DFT results

| Crystal | Symmetry | Case | Functional | Remark | Electron effective mass [electron masses] |
|---|---|---|---|---|---|
| chalcopyrite CuBS$_{2}$ | - | biaxial ε$_{∥}$ = -1.2%, (001) plane | GLLB-SC | - | 0.44 |
| SnGeSe$_{2}$ | Pmn2$_{1}$ | - | rev-vdW-DF2 | doubtful | 0.22 |
| YAl$_{3}$B$_{2}$N$_{6}$ | P3m1 | cell parameters taken from InAl$_{3}$B$_{2}$N$_{6}$ | GGA-PBE | - | 1.51 |
| Sr$_{2}$HfSiO$_{6}$ | Fm$\bar{3}$m | - | r²SCAN | - | 0.74 |
| gold iron vanadium oxide AuFeV$_{2}$O$_{7}$ | C2 | - | GGA-PBE | doubtful | 2.03 |
| SnSi$_{3}$O$_{8}$ | Cmmm | cell parameters taken from GeSi$_{3}$O$_{8}$ | GGA-PBE | - | 0.40 |
| Ga3InO6 | Cm | at 4 GPa | GGA-PBE | - | 0.20 |
| monoclinic InGaO$_{3}$ | C2/m | biaxial ε$_{∥}$ = -1.5%, (001) plane | GGA-PBEsol | - | 0.21 |